HSE06 on r2SCAN geometries run on a-InGaZnO4 model prepared by cooling at 3 K/ps, In atom (bonded to 6 O; 3.70 Å from the defect) at an O vacancy holding two H (charge +2; as one H on metal and a hydroxyl; the missing O was bonded to 2 In and 1 Ga; nearest metals Ga at 1.9 Å, In at 2.0 Å, In at 2.3 Å, Ga at 3.3 Å and Zn at 3.6 Å) (remark: such values missed their lab check, which had only other elements; a learned potential made the glass; the sign means little, as η is near 1) finished: ¹¹⁵In NQCC (C_Q) = -251 MHz